| formula | space group | functional | result |
|---|---|---|---|
| Cs3BiF6 | P2_1/c | r²SCAN | closest Bi–F contact distance 2.27 Å; closest Cs–F contact distance 2.89 Å |
| YAlO3 | Pmc21 | r²SCAN | average net Bader charge per Y atom 2.23 e; average net Bader charge per Al atom 2.58 e; average net Bader charge per O atom -1.60 e |
| SrCu2Ag | R3m | r²SCAN | principal EFG component V_zz at the Sr site -5.75 ×10²¹ V/m²; asymmetry parameter of the electric field gradient at Sr 0.00; unsigned quadrupole coupling constant (QCC) of Sr 42.4 MHz; highest ν_NQR(Sr) 7.06 MHz; principal EFG component V_zz at the Ag site 9.98 ×10²¹ V/m²; asymmetry parameter of the electric field gradient at Ag 0.00 |
| Ag3NSeO3 | R3c | r2SCAN shifted to the HSE06 gap | long-wavelength index of refraction 2.20; electronic dielectric constant 4.84; refractive index at a wavelength of 589 nm 2.34; optical anisotropy Δn in the long-wavelength limit 0.021; birefringence Δn at 589 nm 0.030; direct absorption onset at α = 1 μm⁻¹ 2.27 eV |